At the PBEsol level, triclinic MgSb4O8 (P-1) shows an enthalpy of formation of -1.50 eV per atom.